Simulation summary

Within ωB97X-D3(BJ), the transition state of the gas-phase reaction HfCpCl3 + Si(OH)(NH2)3 → Hf(OSi(NH2)3)CpCl2 + HCl (singlet path; second reactant: a molecular model of a silanol on nitride; surface modeled: silicon nitride) (remark: another of the model's groups binds in the highest saddle, which may lie too low) is found to have a length of the forming H–Cl bond of 1.37 Å and a Mayer bond order of the incipient H···Cl bond of 0.77. the post-reaction complex of the gas-phase protolysis RhCl(PF3)2 + HI → RhI(PF3)2 + HCl (spin-zero state) was studied in ωB97X-D3(BJ), where its H-Cl internuclear distance for the bond formed in going from reactants to products equals 1.31 Å and its H-Cl Mayer bond order (bond formed by the reaction) equals 0.88. Within ωB97X-D3(BJ), the transition state of the gas-phase reaction HfCp2Cl2 + B(OH)(OSiH3)2 → Hf(OB(OSiH3)2)Cp2Cl + HCl (singlet path; second reactant: a molecular model of boron's hydroxyl; surface modeled: silica) is found to have a length of the forming H–Cl bond of 1.60 Å and a Mayer bond order of the incipient H···Cl bond of 0.48. Within ωB97X-V, an intermediate of the gas-phase reaction WCl5 + Si(NH2)4 → W(NHSi(NH2)3)Cl4 + HCl (doublet, whose only reacting bonds are the old H-N and the new W-N; second reactant: a molecular model of an amino group; surface modeled: silicon nitride) is found to have a H-Cl internuclear distance for the bond formed in going from reactants to products of 2.22 Å and a H-Cl Mayer bond order (bond formed by the reaction) of 0.16.